DFT results

At the HSE06 (partly with r2SCAN force constants) + T-matrix and Boltzmann transport level, Sb replacing C in 3C-carborundum (1×10²⁰ cm⁻³ of defects in the +1 charge state, neglecting phonon-carrier scattering) (remark: the same calculation in r2SCAN missed its lab check on dopants that give free carriers; the defect's scattering is probably a little low; may not be converged in the phonon mesh) shows a lattice thermal conductivity (T = 300 K, boundary mean free path Λ_b = 20 nm) of 29.1 W/mK, a lattice thermal conductivity (T = 300 K, boundary mean free path Λ_b = 100 nm) of 61.3 W/mK and a lattice thermal conductivity (T = 300 K, boundary mean free path Λ_b = 1000 nm) of 95.2 W/mK.

At the HSE06 (partly with r2SCAN force constants) + T-matrix and Boltzmann transport level, Cl replacing N in hexagonal gallium mononitride (charge state +2, free-carrier scattering neglected, defect concentration 1 × 10²⁰ cm⁻³, directionally averaged) (remark: the same calculation in r2SCAN missed its lab check on dopants that give free carriers; the defect's scattering is probably a little low) shows a lattice thermal conductivity (T = 300 K, boundary mean free path Λ_b = 20 nm) of 15.4 W/mK, a lattice thermal conductivity (T = 300 K, boundary mean free path Λ_b = 100 nm) of 32.3 W/mK and a lattice thermal conductivity (T = 300 K, boundary mean free path Λ_b = 1000 nm) of 63.2 W/mK.

At the HSE06 (partly with r2SCAN force constants) + T-matrix and Boltzmann transport level, S on O's site in beta-Ga2O3 (C2/m) (threefold (two octahedral Ga neighbors) O site, neutral, 1e20 defects/cm³, axes b < c < a) (remark: the same calculation in r2SCAN missed its lab check) shows a κ_L along a at room temperature of 11.7 W/mK, a κ_L along b at room temperature of 18.1 W/mK and a phonon thermal conductivity normal to the (001) plane at room temperature of 15.7 W/mK.

At the HSE06 (partly with r2SCAN force constants) + T-matrix and Boltzmann transport level, a substitutional Gd dopant in diamond (carbon) (1×10²⁰ cm⁻³ of defects in the -1 charge state, neglecting phonon-carrier scattering) (remark: the same calculation in r2SCAN missed its lab check on dopants that give free carriers; from a small supercell, whose images affect the defect strongly) shows a lattice thermal conductivity (T = 300 K, boundary mean free path Λ_b = 20 nm) of 60.4 W/mK, a lattice thermal conductivity (T = 300 K, boundary mean free path Λ_b = 100 nm) of 154 W/mK and a lattice thermal conductivity (T = 300 K, boundary mean free path Λ_b = 1000 nm) of 277 W/mK.

At the PBEsol (partly with r2SCAN force constants) + T-matrix and Boltzmann transport level, a substitutional Li dopant in diamond-cubic germanium (#227) (1 × 10^20 defects per cm^3, each with charge -1 and 2 unpaired electrons, no phonon scattering by free carriers) (remark: the same calculation in r2SCAN missed its lab check on dopants that give free carriers; leaves out scattering by the defect's spin or reorientation; rough, as its electronic state depends on the k-points; the host's gap nearly or wholly closes in this functional; rough, as an atom is too loosely held to be harmonic) shows a lattice thermal conductivity κ_L at room temperature in the mass-only approximation for defect scattering of 43.4 W/mK and a lattice thermal conductivity κ_L at room temperature including only the force-constant perturbation of the defect of 17.9 W/mK.

According to r2SCAN + T-matrix and Boltzmann transport, the oxygen monovacancy (V_O) in ZnInGaO4 (IGZO) (#160) (ordered cell, site: O, coordination: 1 Ga + 3 In, charge: 0, defect conc.: 1E+20 cm-3, directional avg.) (remark: this method missed its lab check; the real, disordered material conducts heat much less well; a lower structure may have been missed; this charge state may not be the stable one) has a lattice thermal conductivity (T = 300 K, boundary mean free path Λ_b = 20 nm) of 4.79 W/mK, a lattice thermal conductivity (T = 300 K, boundary mean free path Λ_b = 100 nm) of 7.56 W/mK and a lattice thermal conductivity (T = 300 K, boundary mean free path Λ_b = 1000 nm) of 12.0 W/mK.

According to HSE06 (partly with r2SCAN force constants) + T-matrix and Boltzmann transport, Al on Sn's site in rutile SnO2 (P42/mnm) (charge -1, no free-carrier scattering, averaged over directions) (remark: the same calculation in r2SCAN missed its lab check on dopants that give free carriers; the defect's scattering is probably a little low) has a lattice thermal conductivity at room temperature for a defect concentration of 1 × 10¹⁷ cm⁻³ of 47.7 W/mK, a phonon heat conductivity for 1 × 10¹⁸ defects per cubic centimetre at room temperature of 47.6 W/mK, a κ_L at room temperature with 1 × 10¹⁹ defects/cm³ of 46.6 W/mK, a lattice contribution to the thermal conductivity at room temperature with 1 × 10²⁰ defects per cm³ of 39.4 W/mK and a lattice thermal conductivity at room temperature for a defect concentration of 1 × 10²¹ cm⁻³ of 20.8 W/mK.

At the r2SCAN + T-matrix and Boltzmann transport level, Ag replacing Al in alpha-aluminum(III) oxide (#167) (1E20 defects/cm3 of charge -2, Ag relaxes away from the ideal site, phonon scattering by carriers not included) (remark: this method missed its lab check on dopants that give free carriers; the defect's scattering is probably a little low; may not be converged in the phonon mesh) shows a lattice thermal conductivity perpendicular to the c axis at room temperature of 25.6 W/mK and a κ_ph(300 K) along c of 26.6 W/mK.

According to HSE06 (partly with r2SCAN force constants) + T-matrix and Boltzmann transport, Cl replacing N in wurtzite aluminium nitride (#186) (charge q = 0, with off-site relaxation of Cl, avg. over directions) (remark: the same calculation in r2SCAN missed its lab check; the change in the bonds probably reaches beyond the atoms calculated) has a lattice thermal conductivity at room temperature for a defect concentration of 1 × 10¹⁷ cm⁻³ of 337 W/mK, a phonon heat conductivity for 1 × 10¹⁸ defects per cubic centimetre at room temperature of 315 W/mK, a κ_L at room temperature with 1 × 10¹⁹ defects/cm³ of 229 W/mK and a lattice contribution to the thermal conductivity at room temperature with 1 × 10²⁰ defects per cm³ of 90.9 W/mK.

At the r2SCAN + T-matrix and Boltzmann transport level, interstitial Al in diamond cubic Si (Fd-3m) (charge +1, no free-carrier scattering, 1e20 defects/cm³) (remark: this method missed its lab check on dopants that give free carriers) shows a κ_lat at room temperature with defect-induced IFC changes alone (defect mass set to zero) of 124 W/mK.

According to r2SCAN + T-matrix and Boltzmann transport, Fe on Si's site in β-Si3N4 (P63/m) (charge -2, 4 unpaired electrons, no free-carrier scattering, averaged over directions) (remark: this method missed its lab check on dopants that give free carriers; the defect's scattering is probably a little low; leaves out scattering by the defect's spin or reorientation; may not be converged in the phonon mesh; rough, as it's largely extrapolated to long waves; this method makes the pure crystal's conductivity far too high) has a lattice thermal conductivity at room temperature for a defect concentration of 1 × 10²¹ cm⁻³ of 24.6 W/mK.

According to r2SCAN + T-matrix and Boltzmann transport, Hf replacing In in zinc-blende indium monophosphide (1×10²⁰ cm⁻³ of defects in the +1 charge state, neglecting phonon-carrier scattering) (remark: this method missed its lab check on dopants that give free carriers; the defect's scattering is probably a little low) has a lattice thermal conductivity κ_L at room temperature including only the force-constant perturbation of the defect of 34.5 W/mK.